Calculations on TbPdCu4 [No. 187] (spin-orbit: if heavy) with isotropic Eliashberg theory in r²SCAN yield an isotropic Eliashberg Tc (r2SCAN, SOC-corrected where applicable) of 0.0 K.
With r2SCAN meta-GGA, we obtain for a (20-23)-oriented surface of Ta2Fe3Ge [No. 194] a γ_surf of 2.71 J m⁻².
With r2SCAN meta-GGA, we obtain for Li5NbO5 [No. 12] a volume of 9.7 Å^3/atom.
Calculations on YMoO3 [No. 62] with r2SCAN meta-GGA yield a computed band-gap energy of 1.50 eV.